Computed values

PBEsol ΔSCF on r2SCAN+rVV10 geometries gives a surface W atom (bonded to O and 10 W, and to Cl of the adsorbate; 1.1 Å below the adsorbate-free surface's top heavy atom; one of 4 alike) beside the adsorbed product of the step TiCl4 → TiCl3* + Cl* on p(2×1)-O/W(110) (0.5 ML, threefold hollow) (coverage 0.88 per nm²) (remark: its lab check passed, but had no case like this; the product may have lower forms) a core-level W 4f7/2 binding energy (from the Fermi level, calibrated to one measured line) of 31.51 eV and a core-level W 4f7/2 binding-energy shift (relative to the substrate's own line) of 0.12 eV.